First-principles data

Task: estimate the r2SCAN+D3(BJ) result for a 2D slab of AsCoO₄ in #12 (2 layers).
Answer: E_vac − E_CBM 5.7 eV